non-crystalline In–Ga–Zn oxide with [In]:[Ga]:[Zn] = 1:4:1, Ga atom (bonded to 4 O; 3.89 Å from the defect) at an O vacancy (charge +2; the missing O was bonded to 2 Ga and 1 Zn; nearest metals Ga at 1.9 Å, Zn at 2.1 Å, Ga at 2.6 Å, Ga at 3.4 Å and Ga at 3.4 Å)
functional: HSE06 on r²SCAN geometries
remark: such values missed their lab check; a learned potential made the glass; includes a lasting rearrangement of the glass
⁷¹Ga NMR quadrupolar coupling parameter C_Q: 17.8 MHz

amorphous Ga-Zn oxide (Ga:Zn = 5:1), Ga atom (bonded to 4 O; to 5 O without the defect; 3.51 Å from the defect) at an O vacancy holding two H (charge 0; as two H on metals; the missing O was bonded to 3 Ga; nearest metals Ga at 1.7 Å, Ga at 1.9 Å, Ga at 2.0 Å, Ga at 3.2 Å and Zn at 3.2 Å)
functional: DFT-r2SCAN
remark: such values missed their lab check; a learned potential made the glass; includes a lasting rearrangement of the glass
⁷¹Ga NMR quadrupolar coupling parameter C_Q: 20.8 MHz
asymmetry parameter of the nuclear quadrupole interaction: 0.23